Calculated properties

monoclinic GdMo$_{5}$O$_{8}$ in P2$_{1}$/c / r²SCAN / compression modulus 200 GPa
VW2O8 in C2/m, (001) surface / r2SCAN+rVV10 / surface energy 0.33 J/m²
triclinic Ag$_{16}$Zn$_{8}$Si$_{8}$Se$_{31}$S in P1 / r2SCANh / theoretical electronic band gap 2.05 eV
YAg3Te3 in R-3 / HSE / theoretical minimum direct energy gap 1.78 eV / theoretical electronic band gap E$_{g}$ with SOC included 1.48 eV
orthorhombic CdZn$_{4}$Te$_{4}$S in Imm2 / r2SCAN+rVV10 / ΔE$_{f}$ -0.59 eV/atom
tetragonal TiV$_{3}$ in P4/nmm / r²SCAN / highest magnetic moment on any atom 1.72 Bohr magnetons / saturation magnetization 0.00 T / absolute value of the spin polarization at E$_{F}$ 0.00 % / energy change from FM to the most stable non-FM ordering -62 meV per magnetic atom
Mn4FeGa in C2/m / r²SCAN / shear modulus 70 GPa / Young's modulus E 170 GPa
tetragonal AgAl$_{3}$As$_{2}$Te$_{2}$ in P$\bar{4}$m2 / r2SCAN, harmonic / lowest optical phonon frequency ω$_{opt}$(Γ) in r2SCAN (< 0 if imaginary) 34 cm^-1 / r2SCAN frequency of the highest-lying Γ phonon before the LO-TO correction 377 cm^-1 / lowest phonon frequency at cell-doubling wave vectors from r2SCAN (negative values denote imaginary modes) 23 cm^-1 / frequency of the most unstable phonon mode from r2SCAN (negative, or 0 if all modes are stable) 0 cm^-1 / maximum phonon wavenumber at the r2SCAN level 378 cm^-1 / first moment of the normalized r2SCAN phonon density of states 188 cm^-1
Ge3As2Te6 in R-3m / G0W0 with spin-orbit coupling / theoretical electronic band gap 0.34 eV
rhombohedral Hf$_{3}$Zr$_{9}$O$_{4}$ in R32 / r2SCAN+rVV10 / magnetic moment per atom 0.00 μ_B/atom
monoclinic Sc$_{3}$NiSi$_{3}$ in C2/m / r2SCAN+rVV10 / magnetic moment per atom 0.00 μ_B/atom
orthorhombic ZrPdGa$_{2}$ in Cmcm / r²SCAN / V/N 16.7 Å³/atom